Compound & System & Theory & Remark & ¹¹⁵In C_Q [MHz] \\
\hline
amorphous InGaZnO$_4$ cooled from the melt at 270 K/ps & In atom (bonded to 6 O; 2.18 Å from the defect) at an O vacancy (charge +2; the missing O was bonded to 1 In and 2 Ga; nearest metals Ga at 2.1 Å, In at 2.2 Å, Ga at 2.4 Å, Zn at 3.0 Å and Ga at 3.0 Å) & HSE06 on r2SCAN geometries & such values missed their lab check, which had only other elements; a learned potential made the glass; includes a lasting rearrangement of the glass & 102 \\